DFT results

Calculations on tetragonal manganese aluminum in P4/mmm, no. 123 (magnetic ordering: UUD) with HSEsol (remark: doubtful) yield an energy relative to the parallel start of 22.79 meV per Mn atom.
With r2SCAN, we obtain for FeB-type MnB in Pnma (spins up-down-up-down) (remark: doubtful: it includes the strain energy of another functional's geometry) an energy relative to the parallel start of 295.4 meV per Mn atom.
With rVV10, we obtain for MnSnSe4 in P2/m (spins up-down-up-down) (remark: doubtful) an energy relative to the parallel start of 36.79 meV per Mn atom.
Calculations on orthorhombic MnCu2SbS4 in Fmm2, no. 42 (magnetic ordering: UUD) with r2SCAN (remark: doubtful) yield an energy relative to the parallel start of 72.47 meV per Mn atom.
Calculations on trigonal Ga2Rh3Mn in P-3m1, no. 164 (udud magnetic order) with PBEsol (remark: doubtful) yield an energy relative to the parallel start of 23.75 meV per Mn atom.
Calculations on orthorhombic PdMnP in Pmmn, no. 59 (magnetic moments in a 90° spiral) with LDA (remark: doubtful: it includes the strain energy of another functional's geometry) yield an energy relative to the parallel start of 111.4 meV per Mn atom.
With HSE06, we obtain for orthorhombic manganese tetraboride in Immm, no. 71 (magnetic ordering: UUD) (remark: doubtful: it includes the strain energy of another functional's geometry) an energy relative to the parallel start of -17.21 meV per Mn atom.
Calculations on rhombohedral HgMnTe2 in R-3m, no. 166 (moments at tetrahedral angles) with LDA (remark: doubtful) yield an energy relative to the parallel start of 68.66 meV per Mn atom.
Calculations on L21 SnMnCu2 (up-up-down-down antiferromagnetic order) with HSE06 (remark: doubtful) yield an energy relative to the parallel start of 110.5 meV per Mn atom.
With AM05, we obtain for trigonal Ga2Ni3Mn in P-3m1, no. 164 (magnetic ordering: UUD) (remark: doubtful) an energy relative to the parallel start of 4.616 meV per Mn atom.